Calculated properties

We ran r2SCAN on a pair made of a Si dopant on a Ga site and the O self-interstitial in monoclinic gallia (charge -1, at a 4-fold site of Ga, C1 symmetry, atom: the defect's Si, with 5 O as neighbours) (remark: the structure may be metastable in r2SCAN) and found that its single-atom (Einstein) wavenumber (stiffest axis, with all other atoms held) is 601 cm-1, its single-atom (Einstein) wavenumber (middle axis, with all other atoms held) is 575 cm-1 and its single-atom (Einstein) wavenumber (softest axis, with all other atoms held) is 529 cm-1.

We ran r2SCAN ΔSCF on an In atom (with a share of the trapped electrons; neighbours O at 2.15, 2.26, 2.27, 2.31 and 2.49 Å; nearest metal Zn at 2.87 Å; 2.91 Å from the defect) at interstitial H (charge -1; as a hydroxyl; nearest metals Zn at 2.3 Å, Zn at 2.4 Å, In at 2.5 Å, Zn at 2.7 Å and Ga at 2.8 Å) in amorphous multicomponent oxide with In, Ga and Zn cations in a mole ratio of 5:1:3 (remark: not checked against measurements; a learned potential made the glass; the structure isn't a minimum in HSE06; it may ionize in a larger cell; metals trap two of the electrons, and in HSE06 such forms are almost never as stable as charge +1; includes a lasting rearrangement of the glass; without the cell's charged background, about 0.2 eV higher per unit of positive charge) and found that its core-level In 3d binding-energy shift (relative to its element's mean in the defect-free film) is -0.53 eV.

When Au on Si's site next to interstitial Li in diamond cubic Si in Fd-3m (in its lowest form at each charge) is calculated with r2SCAN (remark: the spin is unsure), the lowest principal value of the elastic dipole (positive if it expands the crystal) (charge 0) is 2.7 eV, the middle principal value of the elastic dipole (positive if it expands the crystal) (charge 0) is 2.7 eV and the highest principal value of the elastic dipole (positive if it expands the crystal) (charge 0) is 10.8 eV.

When the reaction Al(acac)Cl* → AlCl* + acac* on Al-terminated NiAl(100) (acac: acetylacetonate) is calculated with harmonic transition-state theory on r2SCAN+rVV10//rev-vdW-DF2 (remark: the same calculation in rev-vdW-DF2 missed its lab check on barriers; the saddle has no imaginary mode on a rigid slab), the log10 of the forward rate constant in s⁻¹ (200 °C) is 0.7, the log10 of the forward rate constant in s⁻¹ (300 °C) is 3.0, the log10 of the forward rate constant in s⁻¹ (400 °C) is 4.6 and the log10 of the backward rate constant in s⁻¹ (300 °C, per site at unit coverages) is 5.2.

When interstitial Ar in ScAl in Pm-3m (under 1 bar of Ar, if no compound forms) is calculated with r2SCAN (remark: not checked against measurements), the log10 of the solubility in Ar atoms per host atom (100 °C) is -108.2, the log10 of the solubility in Ar atoms per host atom (400 °C) is -63.0 and the log10 of the solubility in Ar atoms per host atom (800 °C) is -41.9.

We ran r2SCAN on an O atom (bonded to 4 In; 3.40 Å from the defect) at an O vacancy (charge +2; the missing O was bonded to 4 In; nearest metals In at 2.2 Å, In at 2.6 Å, In at 2.7 Å, In at 2.8 Å and In at 3.6 Å) in non-crystalline In2O3 (remark: not checked against measurements; a learned potential made the glass; includes a lasting rearrangement of the glass; without the cell's charged background, about 0.2 eV higher per unit of positive charge; with the core hole its sign may differ) and found that its initial-state O 1s binding-energy shift (relative to its element's mean in the defect-free film) is -0.21 eV and its initial-state O 1s binding-energy shift (relative to the same atom without the defect) is -0.20 eV.

When an ordered monolayer of the alcohol C18H38O (R-OH → RO* + H*, R = octadecyl, H* on a surface anion) on bare wurtzite ZnO(10-10) is calculated with BEEF-vdW on rev-vdW-DF2 geometries (remark: this kind of calculation missed its lab check; at one density or more, protons moved, so the layer isn't quite the equation's product), the packing density with the lowest energy per molecule (out of 2.98, 3.98 and 4.47) is 3.98 molecules/nm².

We ran r2SCAN on interstitial N in CaF2 in Fm-3m (in the lowest form on its migration path) (remark: the supercell may bias an open shell's anisotropy; not checked against measurements) and found that its lowest principal value of the elastic dipole (positive if it expands the crystal) (charge +1, Fermi level at the valence band top) is 3.8 eV, its middle principal value of the elastic dipole (positive if it expands the crystal) (charge +1, Fermi level at the valence band top) is 8.3 eV and its highest principal value of the elastic dipole (positive if it expands the crystal) (charge +1, Fermi level at the valence band top) is 8.3 eV.

When a W dopant on a Hf site in ferroelectric orthorhombic hafnium dioxide (M_tot = 2 μ_B at q = -2, M_tot = 1 μ_B at q = -3) is calculated with HISS + one-dimensional multiphonon theory with HSE06 coupling (remark: one charge is never the lowest (negative U); depends on where the coupling is taken; such values missed their lab check badly, and real capture can be far faster), the direct multiphonon capture cross-section at 300 K (electron capture at charge -2) is 1.5e-18 cm².

When an O atom (bonded to 4 Zn; 2.99 Å from the defect) at interstitial H (charge +1; as a hydroxyl; nearest metals Zn at 2.3 Å, Zn at 2.5 Å, Zn at 2.5 Å, Zn at 2.5 Å and In at 2.6 Å) in a-InZnO (In:Zn = 1:3) is calculated with r2SCAN (remark: not checked against measurements; a learned potential made the glass; without the cell's charged background, about 0.2 eV higher per unit of positive charge; with the core hole its sign may differ), the initial-state O 1s binding-energy shift (relative to its element's mean in the defect-free film) is 0.30 eV and the initial-state O 1s binding-energy shift (relative to the same atom without the defect) is 0.19 eV.

We ran r2SCAN on Sb at a Σ = 5 (001) twist boundary in bcc Mo (1 solute atom per 0.99 nm²) (remark: not checked against measurements) and found that its free-surface segregation energy from a substitutional site in bulk Mo (negative if bound) (solute at its most stable site on either fracture surface) is -3.70 eV.

When an Ni atom dissolved interstitially in amorphous Zn2SiO4 (+3 charge state, Fermi level at the middle of the gap, averaged over supercells using the most stable site in each) is calculated with HSE06 on r2SCAN geometries (remark: not checked against measurements; a learned potential made the glass), the solution energy (against a free Ni atom) is -3.02 eV.

We ran optB88-vdW//rev-vdW-DF2 on atomic I adsorbed on Co/Si-terminated CoSi(100) precovered with 1.9 (EtCp) per nm² (simulation cell of 1.56 nm² in the surface plane) (remark: the same calculation in rev-vdW-DF2 missed its lab check on clean surfaces; the clean surface's cell may differ in width) and found that its change in adsorption energy from the clean surface (positive if weaker) is -0.16 eV.

We ran harmonic transition-state theory on optB88-vdW//rev-vdW-DF2 on the reaction cod* + O* → cyclo[CH2CH2CHCHCH2CHCHCH]* + OH* on Pt(111) (cod: 1,5-cyclooctadiene) (remark: the same calculation in rev-vdW-DF2 missed its lab check on barriers) and found that its log10 of the forward rate constant in s⁻¹ (200 °C, per site at unit coverages) is 3.6, its log10 of the forward rate constant in s⁻¹ (300 °C, per site at unit coverages) is 5.2, its log10 of the forward rate constant in s⁻¹ (400 °C, per site at unit coverages) is 6.4 and its log10 of the backward rate constant in s⁻¹ (300 °C, per site at unit coverages) is 2.9.

When a gain peak (mostly the antisymmetric C-H stretch of CH3 bonded to Si) in the infrared difference spectrum (after less before, reacting groups only, field normal to the surface, 20 cm-1 line width) of the step S-H* + SiMe3(NMe2) → S-SiMe3* + HNMe2 on fully passivated Ge(100)-2×1 with one SH on each dimer atom along one side of the row and one H on each along the other (lateral cell size 1.3 nm²) is calculated with r2SCAN+rVV10 (remark: not checked against measurements; the product may have lower forms), the infrared intensity gained (per cell, as that of one line of the same height) is 11 km/mol.

We ran optB88-vdW//rev-vdW-DF2 on Al(C2H5)2(Cp)* ⟶ Al(C2H5)(Cp)* + C2H5* on Al/Ru-terminated RuAl (110) (remark: the same calculation in rev-vdW-DF2 missed its lab check; an adsorbate's ring lies on the surface, and has nearly left its metal) and found that its activation barrier from the adsorbed reactant is 0.08 eV.

We ran rev-vdW-DF2 on TaBr adsorbed on Al-terminated Al3Ta(110) precovered with 17.9 Ta per nm² (simulation cell of 1.4 nm² in the surface plane) and found that its shortest bond from adsorbate Ta to surface Ta is 2.65 Å, its shortest bond from adsorbate Br to surface Ta is 2.83 Å and its Ta-Br bond length within the adsorbate is 2.94 Å.

When the dissociation of adsorbed CF4 into adsorbed CF3 and F on Co(0001) is calculated with optB88-vdW//rev-vdW-DF2 (remark: the same calculation in rev-vdW-DF2 missed its lab check), the activation barrier from the adsorbed reactant is 1.46 eV and the energy of the transition state relative to the gas-phase reactant is 1.25 eV.

We ran HSE06 ΔSCF on r2SCAN geometries on a pair made of a Ga dopant on a Ge site and H in an interstitial position in argutite (germanium oxide) (charge 0, atom: O with 2 Ge at 1.86 Å and 1 Ga at 1.94 Å, 1.9 Å from the defect) (remark: such values missed their lab check) and found that its core-level O 1s binding-energy shift (relative to the perfect crystal) is -0.48 eV.

When an In atom (bonded to 5 O; 2.32 Å from the defect) at an O vacancy (charge +2; the missing O was bonded to 4 In; nearest metals In at 2.3 Å, In at 2.3 Å, In at 2.5 Å, In at 2.7 Å and Ga at 3.8 Å) in a-InGaO (In:Ga = 2:1) is calculated with LAK on r2SCAN geometries (remark: such values missed their lab check, which had only other elements; a learned potential made the glass), the quadrupole coupling C_Q of ¹¹⁵In is -217 MHz.

When Ti on Al's site in Mo3Al in Pm-3n is calculated with r2SCAN (remark: not checked against measurements), the solution energy (against bulk Ti and bulk Al) is 0.91 eV.

When C on Sb's site at the Ga core of the 90° Shockley partial in GaSb in F-43m (Burgers vector 1/6⟨112⟩, line along ⟨110⟩, glide plane (111), core structure: glide set, with the double-period reconstruction, one defect per 17.3 Å of line) is calculated with HSE06 on r2SCAN geometries (remark: the same calculation in r2SCAN missed its lab check in Si; includes the potential of a charged line, which depends on the cell; an electronic state is unsure), the binding energy to the dislocation (positive if they attract, Fermi level 0.1 eV above the valence band) is 0.71 eV and the binding energy to the dislocation (positive if they attract, Fermi level 0.68 eV above the valence band) is 0.21 eV.

When an ordered monolayer of the thiol C11H24OS (R-SH → RS* + H*, R = 11-hydroxyundecyl, H* on a surface anion) on clean AlN(10-10) is calculated with r2SCAN+rVV10 on rev-vdW-DF2 geometries (remark: this kind of calculation missed its lab check), the packing density with the lowest energy per molecule (out of 2.59, 3.24 and 4.32) is 4.32 molecules/nm².

When the surface reaction SiHCl3(ad) → SiCl3(ad) + H(ad) on the Si termination of tetragonal MoSi2(112) in the presence of preadsorbed Si (16.9 atoms per nm²) (simulation cell of 1.24 nm² in the surface plane) is calculated with harmonic transition-state theory on r2SCAN+rVV10//rev-vdW-DF2 (remark: the same calculation in rev-vdW-DF2 missed its lab check on clean surfaces' barriers; the layer has a lower arrangement that the search missed; the surface itself rearranges; counts from the reactant's rearranged layer; may be too fast, as any rise to the separated fragments isn't counted), the log10 of the reaction probability per collision from the gas (300 °C) is -3.7.